ZrMnAl2 (Cmcm)
functional: r2SCAN meta-GGA
dNN(Mn–Al): 2.54 Å
dNN(Zr–Mn): 2.81 Å

Ag6AuS4 (Cm, #8)
functional: r2SCAN meta-GGA
dNN(Au–S): 2.34 Å
dNN(Ag–S): 2.38 Å

CsCeThTe6 (Amm2, #38)
functional: r²SCAN+rVV10
shortest Te–Te distance: 2.93 Å
dNN(Th–Te): 3.16 Å
dNN(Ce–Te): 3.18 Å
dNN(Cs–Te): 3.89 Å

RbMnUTe3 (P2_1/m, #11)
functional: r²SCAN+rVV10
dNN(Mn–Te): 2.68 Å
dNN(U–Te): 3.13 Å
dNN(Rb–Te): 3.64 Å